Computed values

According to B2GP-PLYP-D3(BJ)//ωB97X-D3(BJ), the gas-phase ion-pair formation e⁻ + SeH(vinyl) → SeH⁻ + C2H3⁺ + e⁻ (remark: not checked against measurements) has a thermochemical threshold energy at 0 K of 9.58 eV.

According to r2SCAN+rVV10, the band of the O-H stretch of weakly hydrogen-bonded OH bonded to Si (one mode per cell) at the reacting site after the step O-HfCl3* + N2H4 → O-HfCl2(NHNH2)* + HCl (earlier: HfCl4 binds at O-H and loses Cl as HCl) on α-cristobalite SiO2(101) with a single-silanol density of 4.9 nm⁻² (1.6 nm² cell) (remark: the product may have lower forms) has a mean length of the stretching bonds of 0.965 Å, a Cartesian force constant between the bond's two atoms (along the bond) of 48.0 eV/Å² and a hydrogen-bond length from H to Cl of 2.48 Å.

According to rev-vdW-DF2//r2SCAN+rVV10, the reaction Si-H* + Ru(EtCp)(dmpd) → Si-Ru(EtCp)* + Hdmpd (Ru(EtCp)(dmpd) = (2,4-dimethylpentadienyl)(ethylcyclopentadienyl)ruthenium) on 2×1-reconstructed Si(100) with both atoms of each dimer terminated by one H apiece (1.18 nm² cell) (remark: r2SCAN+rVV10 missed its lab check on barriers; crowded by its periodic images) has an activation barrier (from the adsorbed state) of 1.55 eV and a transition-state energy (relative to the separated reactants) of 0.93 eV.

According to ωB97X-D3(BJ), the transition state of the gas-phase reaction Ru(cyclo[CHCHCHCHN])(EtCp) + Si(OH)(NH2)3 → Ru(OSi(NH2)3)(EtCp) + cyclo[CHCHCHCHNH] (singlet path; second reactant: a molecular model of a silanol on nitride; surface modeled: silicon nitride) (remark: another of the model's groups binds in the highest saddle, which may lie too low) has a Ru-N distance (breaking bond) of 2.24 Å, a Ru-N Mayer bond order (breaking bond) of 0.32, a H-O distance (breaking bond) of 1.20 Å, a H-O Mayer bond order (breaking bond) of 0.52, a Ru-O distance (forming bond) of 2.27 Å and a Ru-O Mayer bond order (forming bond) of 0.33.

According to HSE, Si on the N site (SiN) in GaN (net spin 1 μB at charge +4 and 0 μB at charge +3, in a metastable form at charge +4) (remark: it has rearranged away from the named sites; one charge is never the lowest (negative U); the same atoms are lower as another defect; an unsure charge correction; such barriers missed their lab check, and real ones can be far lower) has a Marcus capture barrier (electron capture at charge +4) of 1.39 eV, a classical capture barrier from the configuration-coordinate curves (hole capture at charge +3) of 0.00 eV and a Marcus capture barrier (hole capture at charge +3) of 0.00 eV.

According to rev-vdW-DF2, the reaction TaCl2* + H* → TaCl* + HCl* on Si-terminated TaSi2(10-12) (remark: this method missed its lab check) has an activation barrier from the separately adsorbed reactants of 1.54 eV.

According to r²SCAN, an O atom (bonded to 1 In and 2 Ga; 3.19 Å from the defect) at an O vacancy holding one H (charge +1; as H on metal; the missing O was bonded to 2 In and 1 Ga; nearest metals In at 1.8 Å, In at 2.0 Å, Ga at 2.8 Å, In at 3.6 Å and Ga at 3.7 Å) in amorphous indium-gallium oxide (1:1 In:Ga) (remark: not checked against measurements; a learned potential made the glass; includes a lasting rearrangement of the glass; without the cell's charged background, about 0.2 eV higher per unit of positive charge; with the core hole its sign may differ) has an initial-state O 1s binding-energy shift (relative to its element's mean in the defect-free film) of 0.19 eV and an initial-state O 1s binding-energy shift (relative to the same atom without the defect) of 0.18 eV.

At the rev-vdW-DF2//r2SCAN+rVV10 level, the reaction C3H8(g) → CH(CH3)2* + H* (dissociative adsorption) at two neighbouring top atoms (bare Si and bare Si) on otherwise H-covered (0001) surface of 4H-SiC (0.98 nm² cell) (remark: not checked against measurements; its electronic state is in doubt) shows an adsorption energy before reaction (negative if bound) of -0.25 eV and a reaction energy (from the separated reactants to the product) of -2.37 eV.

At the harmonic transition-state theory on rev-vdW-DF2 level, the reaction cyclo[C(CHCH)CHCHCHCHCH]* → cyclo[C(CHC)CHCHCHCHCH]* + H* on Ru(10-15) (remark: this method missed its lab check on barriers) shows a log10 of the forward rate constant in s⁻¹ (200 °C) of 10.7, a log10 of the forward rate constant in s⁻¹ (300 °C) of 11.3, a log10 of the forward rate constant in s⁻¹ (400 °C) of 11.7 and a log10 of the backward rate constant in s⁻¹ (300 °C, per site at unit coverages) of 5.6.

At the r²SCAN level, a Ga atom (bonded to 5 O; to 4 O without the defect; 3.29 Å from the defect) at an O vacancy (charge +2; the missing O was bonded to 2 In, 1 Ga and 1 Zn; nearest metals In at 2.3 Å, Zn at 2.5 Å, In at 3.0 Å, Ga at 3.3 Å and Ga at 3.4 Å) in amorphous InGaZnO4 quenched at 270 K/ps (remark: such values missed their lab check; a learned potential made the glass; includes a lasting rearrangement of the glass) shows a quadrupole coupling C_Q of ⁷¹Ga of -4.3 MHz and a field-gradient asymmetry η of 0.68.

At the LAK + Landauer transport level, the 50° (1 2 -5)/(-1 1 -4) asymmetric grain boundary in Os2Al3-type Ru2Al3 (remark: the same calculation in r2SCAN missed its lab check on pure metals' clean boundaries; a form of nearly equal energy has another resistance; may not be converged) shows a specific resistance of 3.17 fΩ m², a mean electron reflection probability (incident from the (1 2 -5) grain) of 60.2 %, a mean electron reflection probability (incident from the (-1 1 -4) grain) of 59.2 % and a Landauer conductance per area of 0.1883 ×10¹⁵ S/m².

At the r2SCAN + dilute-defect thermodynamics level, PdSi [Pnma, orthorhombic] (0.2 at.% excess Pd) (remark: this method missed its lab check on diffusion in compounds) shows an effective activation energy at 300 °C of diffusion by the Si vacancy, formation plus migration (along c) of 1.11 eV, an effective activation energy at 300 °C of diffusion by the Pd interstitial, formation plus migration (along c) of 2.82 eV and an effective activation energy at 300 °C of diffusion by the Si interstitial, formation plus migration (along c) of 4.12 eV.

At the DFT-LDA level, B3-type Al0.75Sc0.25N with La at 8.33% cation-site occupancy (stress-free, one quasi-random Al32Sc12La4N48 cell) (remark: not checked against measurements) shows an energy relative to the wurtzite phase of 101.0 meV per formula unit.

According to optB88-vdW//rev-vdW-DF2, the reaction Ti(CH3CH(CH3)O)2N* + H* → Ti(CH3CH(CH3)O)N* + CH3CH(CH3)OH* on N/Ti-terminated TiN(100) (remark: this method puts whole depositions too far uphill) has a reaction energy (each species adsorbed separately) of 1.80 eV.

According to HSE06 on r2SCAN+rVV10 geometries, a free-standing ZrO2 slab (parent phase: tetragonal P42/nmc, orientation: (112), cation layers: 8) (indexed on a 3.6 × 3.6 × 5.2 Å cell, at +1.5% biaxial strain, bare) (remark: not checked against measurements; it may have no barrier to the lower form; only metastable; the k-mesh can miss a band edge) has an ionisation energy (mean of both faces) of 6.98 eV, an electron affinity (mean of both faces) of 1.98 eV and a calculated band gap (counting any surface states) of 5.0 eV.

At the r2SCAN molecular dynamics level, the recoil ejection of Cu from the surface of bare Cu(110) (kick along the outward normal to the Cu atom, which has 11 Cu-Cu bonds to the surface and lies 1.14 Å below the highest atom, 0.72 nm² cell at 0 K, one trajectory after a recoil of 5.978 eV) shows a gain in potential energy (at 98.04 fs) of 3.48 eV, a gain in potential energy (at 120.01 fs) of 4.26 eV, a gain in potential energy (at 147.49 fs) of 4.91 eV, a gain in potential energy (at 175.93 fs) of 5.12 eV and a gain in potential energy (at 217.78 fs) of 5.21 eV.